Compound, Symmetry, System, expt., Method, Remark, Result
LaGaTe3, Pnma, -, LaGaTe3 (hexagonal): density 6.41 g/cm³ (X-ray density), r2SCAN+rVV10, -, density 6.84 g/cm^3; formation energy with respect to competing phases 101 meV/atom; cohesive energy per atom 4.00 eV atom⁻¹; DOS(E_F) 0.26 per eV per atom
Mo3Fe2C, "P4_132, no. 213", -, -, r2SCAN, -, modulus of rigidity 82 GPa; tensile modulus 220 GPa
Zr3Ti2Mn3, "P6_3/mmc, no. 194", -, -, r2SCAN, -, formation energy per atom 0.01 eV atom⁻¹
GaMoO2, "P-1, no. 2", -, -, r2SCAN, -, formation energy per atom -1.59 eV atom⁻¹
BeAlAsTe, Pmn21, -, -, r2SCAN+rVV10, -, V/N 22.6 A^3/atom
MnScTiS4, "Imma, no. 74", reaction: anode_Li, -, "the RPA on a reaction (on r2SCAN's orbitals, with some energies from r2SCAN)", from its rivals, average potential for lithium uptake down to 0.05 V in the random phase approximation 0.91 V
Nb3Mo2C, C2/m, -, -, r2SCAN, -, density 8.79 g/cm^3; formation energy with respect to competing phases 48 meV/atom; cohesive energy per atom 6.67 eV atom⁻¹; DOS(E_F) 0.48 per eV per atom
L12 ScRh3, -, -, -, r2SCAN, -, compression modulus 205 GPa
NaPdZn, "P2/m, no. 10", -, -, r2SCAN, -, magnetic moment 0.00 μ_B/atom
TlNiInI6, P-1, -, -, r2SCAN+U, -, density 4.74 g/cm^3; formation energy with respect to competing phases 16 meV/atom
SrLa3SbSe4, "P4/mmm, no. 123", -, -, r2SCAN, -, magnetic moment 0.00 μ_B/atom
Mn2FeGa7N10, P-4m2, -, -, PBEsol, -, density 6.11 g/cm^3; formation energy with respect to competing phases 58 meV/atom; DOS(E_F) 0.19 per eV per atom
NiMnTi2N4, Pmmn, -, -, r2SCAN, -, formation energy per atom -1.03 eV atom⁻¹
CsCuFe2Se4, "Ccc2, no. 37", -, -, r2SCAN, -, theoretical E_gap 0.93 eV
Fe2ScMoO6, "R3, no. 146", -, -, r2SCAN+U, -, formation energy per atom -2.28 eV atom⁻¹
MgCo2Ga, "Fm-3m, no. 225", -, -, r2SCAN, -, formation energy per atom -0.01 eV atom⁻¹
CrS(0 1 0) surface, "P6_3/mmc, no. 194", -, -, r2SCAN, -, surface energy per unit area 0.55 J m-2
PtAlNbO6, "P1, no. 1", -, -, r2SCAN, -, density 7.31 g/cm^3; formation energy with respect to competing phases 49 meV/atom; cohesive energy per atom 5.86 eV atom⁻¹
MnCu2, "C2/m, no. 12", -, -, r2SCAN, -, max. atomic moment 3.66 μB; μ_0M_s 0.00 T; abs(P(E_F)) 0.00 %; energy of the lowest non-ferromagnetic order relative to the ferromagnetic state -179.4 meV per magnetic atom
Sn2GeAs4, P-1, -, -, r2SCAN+rVV10, -, V/N 26.6 A^3/atom
Mn3B2N, "Cmmm, no. 65", "double counting: fixed, bands: pbesol, kelvin: 600", -, PBEsol+DMFT at 600 K with a fixed double counting, -, magnetic-ion contribution to the states at the poorer edge of the DMFT gap (0 if there is no gap or a wide band sets it) 0.00 %
CoSnF7, Pnna, -, -, r2SCAN+U+rVV10, -, V/N 14.2 A^3/atom
FeTiAsSe2, P21/m, -, -, r2SCAN+rVV10, -, V/N 21.4 A^3/atom
Na4MoSe5, "P1, no. 1", -, -, r2SCAN, -, V/N 26.6 A^3/atom